Simulation summary

With GFN1-xTB (tight binding), we obtain for ordered GaP<sub>0.5</sub>As<sub>0.5</sub> (space group Pmm2) a ΔE relative to the Pm ordered structure (56% unlike pairs) of -1.748 meV/atom.